When the gas-phase reaction HiPr-amd → CH3CH(CH3)NC(CH3)NC(CH3)CH3 + H2 (HiPr-amd: N,N'-diisopropylacetamidine) is calculated with RPBE//PBE0-D3(BJ) (remark: not checked against measurements), the reaction enthalpy at 298 K is 72.1 kJ mol⁻¹.

We ran ωB97M(2)//PBE0-D3(BJ) on the gas-phase reaction AlH2Cl → AlCl + H2 (remark: not checked against measurements) and found that its reaction enthalpy at 298 K is 63.4 kJ mol⁻¹.

When the gas-phase reaction Al(C2H5)2(hfac) → Al(C2H5)(hfac) + C2H5 (hfac: hexafluoroacetylacetonate) is calculated with ωB97M(2)//PBE0-D3(BJ) (remark: not checked against measurements), the reaction enthalpy at 298 K is 243.5 kJ mol⁻¹.

We ran PBE0-D3(BJ) on the gas-phase reaction Ta(OtBu)5 + NH3 → Ta(NH2)(OtBu)4 + tBuOH (remark: not checked against measurements) and found that its reaction enthalpy at 298 K is 40.2 kJ mol⁻¹ and its ΔS<sub>rxn</sub> at 298 K and 1 bar is 39 J/(mol K).